Computed values

Rb2CoF6 (Fm-3m), -1.2% uniaxial strain along [001]; PBEsol; calculated energy gap: 0.00 eV
GaSe (P63/mmc); HSE06; calculated energy gap: 0.00 eV [observed: GaSe (phase not stated): band gap 2.0 eV (approximate value)]
Ag2CdSnTeS2Se (Cm), +1.2% uniaxial strain along [010]; HSE06; calculated energy gap: 0.81 eV
Hf4Si2AsS (P-6m2); PBEsol; calculated energy gap: 0.00 eV
CoGaInO6Sc (R3); mBEEF; calculated energy gap: 2.54 eV
BeCdGe2P4 (I-4); HSE06; calculated energy gap: 1.75 eV
AuPd2Te6 (P-31m), -2.4% biaxial strain parallel to (0001); PBEsol; calculated energy gap: 0.00 eV
87R-CSi, uniaxially strained by -1.5% along [1-100]; LDA; calculated energy gap: 1.81 eV [observed: unstrained CSi (phase not stated): band gap 3.0 eV (indirect, at low temperature)]
Ga2NiTa (P4/mmm); AM05; calculated energy gap: 0.00 eV
Hg8Ge (I4/mmm), on the lattice of Au8Ge; PBEsol; calculated energy gap: 0.00 eV
CoSe (P42/mmc); HSE06; calculated energy gap: 0.00 eV
FeIrNb2 (P4/mmm), fixed Hf2FeIr cell; r2SCAN; calculated energy gap: 0.00 eV
ordered Ge0.5Si0.5O2 (Cmmm); LDA; calculated energy gap: 3.21 eV
chalcopyrite ZnGeAs2 (I-42d), at 1 GPa; r2SCAN0; calculated energy gap: 1.87 eV [observed: ZnGeAs2 (chalcopyrite, I-42d) at ambient pressure: band gap 1.15 eV (300 K)]
AgCu8 (I4/mmm); PBEsol; calculated energy gap: 0.00 eV
Cd3HgS3Te (P3m1); ωB97X; calculated energy gap: 4.33 eV
Cl6Mg2Mn (C2/m), ferromagnetic; B3PW91; calculated energy gap: 4.92 eV
CoNi2Cu2Al5 (P4mm); HSE06; calculated energy gap: 0.00 eV
Cd3Se5Sn3Te (P3m1); HSE06; calculated energy gap: 0.00 eV
C6H2F4O2 (P21/c); r2SCAN+D3(BJ); calculated energy gap: 3.30 eV
Bi6In2N (Fm-3m); v2-sregTM; calculated energy gap: 0.00 eV
LiMnPd2 (Fm-3m), fixed MnPd2Ga cell; LDA (VWN); calculated energy gap: 0.00 eV
AgBC4N4 (P-43m), +1.6% biaxial strain in the (001) plane, other dimensions held; r2SCAN+rVV10; calculated energy gap: 4.68 eV
Hf3MoS5Te3 (P3m1); optB88-vdW; calculated energy gap: 0.00 eV